formula & symmetry & theory & remark & result \\
\hline
Fm-3m NiSi2(111) on Fd-3m C(111) & - & r2SCAN+rVV10 & - & shortest distance across 1.93 Å \\
HfTe$_{3}$(10$\bar{1}$)/MoO$_{3}$(100) & - & r2SCAN+rVV10 & - & shortest distance across 2.15 Å; interface dipole -1.97 eV \\
orthorhombic Ti$_{3}$P & Pnma & DFT (PBEsol) & - & shear modulus 75 GPa; Young's modulus 194 GPa \\
FeCo(110)/SrTiO$_{3}$(100) interface, lattice match 2 & - & r2SCAN+rVV10 with HSE06 band edges & this method failed a lab check: a barrier's change between two metals on one substrate & electron barrier 0.286 eV; hole barrier 3.05 eV \\
hexagonal Sc$_{3}$InB$_{4}$ & P$\bar{6}$m2 & DFT (r2SCAN) & - & formation energy -0.77 eV/atom \\
hexagonal Zr$_{2}$Te(0001) slab & P6$_{3}$/mmc & DFT (r2SCAN) & - & work function 4.79 eV \\
film of LiCl(100) on CaGeN$_{2}$(001), lattice match 2 & - & r2SCAN+rVV10 with HSE06 band edges & - & valence offset (film less substrate) -2.33 eV; conduction offset (film less substrate) 1.55 eV \\
Fm-3m K2Te(110) on Cmce P(010) & - & r2SCAN+rVV10 & - & work of separation 0.353 J/m²; shortest distance across 3.32 Å; interface dipole -0.911 eV \\
film of CaF$_{2}$(110) on AlInN$_{2}$(100) [wurtzite (11-20)] & - & r2SCAN+rVV10 with HSE06 band edges & - & valence offset (film less substrate) -4.31 eV; conduction offset (film less substrate) 2.67 eV \\
Ge$_{0.875}$Sn$_{0.125}$–Si heterointerface, coherently strained to (001)-oriented Ge & - & HSE06 + spin-orbit coupling & - & electron barrier from the first layer into the second -0.691 eV; hole barrier from the first layer into the second 0.777 eV; computed second layer's gap 0.469 eV \\
Pm-3m KMgF3(100) on F-43m ZnS(110) & - & r2SCAN+rVV10 & - & work of separation 0.313 J/m²; shortest distance across 2.19 Å; interface dipole -0.836 eV \\
film of AlAs(111)A on GaGeTe(0001) & - & r2SCAN+rVV10 with HSE06 band edges & - & valence offset (film less substrate) 0.293 eV; conduction offset (film less substrate) 1.47 eV \\